DFT results

Crystal, Symmetry, System, Functional, Remark, Result
gaseous NbO(OMe)3, -, name: trimethoxooxoniobium, B2GP-PLYP-D3(BJ)//ωB97X-D3(BJ), not checked against measurements, vertical ionization energy 10.17 eV; adiabatic ionization energy 9.62 eV; adiabatic electron affinity -0.14 eV; anion vertical detachment energy 0.90 eV
low-density a-InGaZnO4 (ρ = 5.53 g/cm³), -, "In atom (bonded to 5 O; 3.90 Å from the defect) at interstitial H (charge -1; as H on metal; nearest metals In at 1.9 Å, In at 2.0 Å, Zn at 2.2 Å, Ga at 3.2 Å and Zn at 3.3 Å)", HSE06 on r2SCAN geometries, "such values missed their lab check, which had only other elements; a learned potential made the glass; usually not the lowest form at this charge", quadrupole coupling C_Q of ¹¹⁵In -206 MHz
"AlHMe2 adsorbed on hydroxylated anatase TiO2(001), with 4.7 terminal OH per nm²", -, "coverage 0.78 per nm², intact", r2SCAN+rVV10, "not checked against measurements; the real surface's reconstruction is left out; counts from the monomer, though the vapour can be largely dimers; at best metastable, as a reacted form is lower in r2SCAN+rVV10", adsorption energy (negative if bound) -1.63 eV
vapor-phase conversion of AlF3 and Al(CH3)3 into Al(CH3)F2 and Al(CH3)2F by exchange of ligands, -, -, r2SCAN-D4//ωB97X-D3(BJ), not checked against measurements, reaction enthalpy at 298 K -38.3 kJ/mol
SiO2/Si0.75Ge0.25(110) strained to Si, -, O atom (bonded to 2 Si at 1.61 Å with an angle of 142°; 4.1 Å from the defect's centre; 3.6 Å into the amorphous SiO2 from the interface) at a Si dangling bond (backed by three O) (charge 0; spin moment 1 μB; 4.3 Å into the amorphous SiO2 from the interface) in a stack, PBEsol ΔSCF on HSE06 geometries, atoms' shifts narrowly missed their lab check; one small model of the interface; the mean of any spin-split line, core-level O 1s binding-energy shift (relative to the mean line inside the amorphous SiO2 without the defect) -0.15 eV
"monoclinic Ga2O3 (β phase, C2/m) with a substitutional W density of 9.5×10²⁰/cm³ (2.5% of the Ga lattice sites)", -, "dopants: neutral and periodic, site neighbors: 6 O, lattice: undoped r2SCAN, SOC: off", LAK on r2SCAN geometries, "not checked against measurements; dopant states pin the Fermi level, so the carrier count is an estimate", "dopant scattering potential for electrons (rms matrix element times cell volume, between states 0.67 Å⁻¹ apart and 1.19 eV from the band edge) 26 eV Å³"
two-atom system of uncharged S and Mo in free space, -, energetically lowest electronic state obtained, scalar-relativistic r2SCAN, -, energy of the next electron configuration found above the lowest (1.5 Å apart) 0.23 eV; energy of the next electron configuration found above the lowest (1.6 Å apart) 0.05 eV; energy of the next electron configuration found above the lowest (1.8 Å apart) 0.48 eV; energy of the next electron configuration found above the lowest (2 Å apart) 0.91 eV
"otherwise clean Si(001)-2×1, with its top layer of Ge", -, "reaction Ge2H5* → GeH2* + GeH3* (decomposition of an adsorbed fragment; the group's GeH3 moves to a surface Ge atom that is three or more bonds from its site, and its Ge atom bonds to a surface Ge atom that is bonded to its site) at the two atoms of one dimer (Ge-Ge2H5 and Ge-H), 2.36 nm² cell", RPBE//r2SCAN+rVV10, not checked against measurements; other bonds change too, reaction energy -0.37 eV
gaseous InF2(NMe2), -, -, r2SCAN+rVV10, -, "dimerisation energy (per dimer, negative if bound) -2.72 eV"
otherwise hydrogen-covered germanium (110) surface, -, "reaction BH3(g) → BH2* + H* (dissociative adsorption) at two bonded surface atoms (bare Ge and bare Ge), 1.36 nm² surface cell", RPBE//r2SCAN+rVV10, not checked against measurements, adsorption energy before reaction (negative if bound) -0.54 eV; reaction energy (from the separated reactants to the product) -0.70 eV
alpha-Al2O3, R-3c, "O vacancy defect (v_O), charge 0, atom: Al with 5 O at 1.87 to 2.05 Å, 1.8 Å from the defect", PBEsol ΔSCF on r2SCAN geometries, "such values missed their lab check, which had only other elements", core-level Al 2p binding-energy shift (relative to the perfect crystal) -0.45 eV
amorphous indium gallium zinc oxide with an atomic ratio of In:Ga:Zn = 3:1:2, -, "Zn atom (bonded to 4 O; 2.46 Å from the defect) at interstitial H (charge +1; as a hydroxyl; nearest metals Zn at 2.3 Å, Zn at 2.5 Å, Zn at 2.5 Å, In at 2.6 Å and In at 2.7 Å)", LAK on r2SCAN geometries, such values missed their lab check; a learned potential made the glass, quadrupole coupling C_Q of ⁶⁷Zn 17.3 MHz
a-GaZnO (Ga:Zn = 2:1), -, "O atom (bonded to 3 Ga; 3.87 Å from the defect) at interstitial H (charge +1; as a hydroxyl; nearest metals Ga at 2.4 Å, Zn at 2.5 Å, Zn at 2.5 Å, Ga at 2.7 Å and Ga at 2.8 Å)", r2SCAN, such values missed their lab check; a learned potential made the glass, quadrupole coupling C_Q of ¹⁷O 4.28 MHz; field-gradient asymmetry η 0.56
gas-phase dissociative electron attachment e⁻ + Si(CH2tBu)(OMe)3 → Si(OMe)3⁻ + CH2tBu, -, -, r2SCAN-D4//ωB97X-D3(BJ), not checked against measurements, thermochemical threshold energy at 0 K 2.43 eV
N on O's site in a stack of amorphous HfO2 between TaN(001) electrodes with 4.8 more O per nm², -, "2.1 Å from the electrode's outer plane at interface 1, at a site bonded to 2 Hf + 1 Ta, 8.0×10¹³ per cm²", LAK, one site in one model, number of Bader electrons that the electrode gains from the defect -0.34; Bader charge of the N atom -1.62 e
(2×2)-O_fcc/Ir(111) at θ_O = 0.25, -, "Cl atom (in Cl2Si; bonded to Si, and to Ir of the surface) of reacted Si2Cl6 (split into Cl2Si (on Ir and O), Cl3OSi (with O from the slab, on Ir) and Cl (on Ir)), coverage 0.98 × 10¹⁴ cm⁻²", r2SCAN ΔSCF on r2SCAN+rVV10 geometries, not checked against measurements; other products may be lower, "core-level Cl 2p3/2 binding-energy shift (relative to Cl bonded to Si in gaseous Si2Cl6, after adding the adsorbate-free surface's work function) -1.93 eV; initial-state part of the Cl 2p3/2 shift (relative to Cl bonded to Si in gaseous Si2Cl6, after adding the adsorbate-free surface's work function) 0.74 eV; final-state (screening) part of the Cl 2p3/2 shift (relative to Cl bonded to Si in gaseous Si2Cl6, after adding the adsorbate-free surface's work function) -2.67 eV"